r²SCAN+U predicts that CsCuMo3O10 [Pna21] has a D_calc of 3.72 g/cm3 and a decomposition energy (negative if stable) of 43 meV per atom. r2SCAN meta-GGA predicts that Ir2Ru5V [Amm2] has a D_calc of 14.38 g/cm3, a decomposition energy (negative if stable) of 10 meV per atom, a cohesive energy per atom of 6.51 eV/atom and a total DOS at the Fermi energy of 0.57 per eV per atom. r2SCAN meta-GGA gives GeMn2 [P6_3/mmc] a D_calc of 7.01 g/cm3, a decomposition energy (negative if stable) of 29 meV per atom, a cohesive energy per atom of 3.60 eV/atom and a total DOS at the Fermi energy of 0.41 per eV per atom. r2SCAN meta-GGA gives Ac3BaCu2N4 [Amm2] a D_calc of 8.45 g/cm3, a decomposition energy (negative if stable) of 25 meV per atom, a cohesive energy per atom of 4.85 eV/atom and a total DOS at the Fermi energy of 0.19 per eV per atom. r²SCAN+rVV10 gives Li8Ge2TeSe7 [Pm] a D_calc of 3.53 g/cm3, a decomposition energy (negative if stable) of 11 meV per atom and a cohesive energy per atom of 3.40 eV/atom. r²SCAN+rVV10 predicts that O8Pa3Tl [P-3m1] has a D_calc of 9.60 g/cm3, a decomposition energy (negative if stable) of -6 meV per atom and a cohesive energy per atom of 7.32 eV/atom. Experimentally, CaO2 (I4/mmm) has a density of 3.23 g/cm³. r²SCAN+rVV10 predicts that CaO2 [Pnnm] has a D_calc of 3.31 g/cm3 and a cohesive energy per atom of 4.79 eV/atom. r2SCAN meta-GGA predicts that Mg9Mn8O25Zn8 [I4/mmm] has a D_calc of 5.28 g/cm3, a decomposition energy (negative if stable) of 61 meV per atom and a cohesive energy per atom of 4.63 eV/atom.